Calculated properties

Hg2GeTe4 [I-4], temperature: 600, bands: hse06, carriers: electrons, doping: 19 / r2SCAN's bands fitted to HSE06's (with spin-orbit coupling) / HSE06+SOC band gap of the bands used 0.54 eV
Cu3BO3 [R-3c], temperature: 600, bands: hse06, carriers: holes, doping: 19 / AMSET without the carriers' screening of phonons (r2SCAN's bands fitted to HSE06's, with spin-orbit coupling) / AMSET hole drift mobility at T = 600 K 6 cm²/(V s) / hole mobility μ_h at 600 K along the second-highest-mobility axis (AMSET) 6 cm²/(V s) / relative contribution of polar optical phonons to hole scattering in the pure crystal at 600 K 97 % / polar optical phonon scattering rate of holes in the pure crystal at 600 K 265.3 per ps / AMSET-calculated mobility at 600 K for a hole concentration of 10¹⁹ cm⁻³ 5 cm²/(V s) / AMSET-predicted p-type electrical conductivity at a carrier density of 10¹⁹ cm⁻³ and T = 600 K 8 S/cm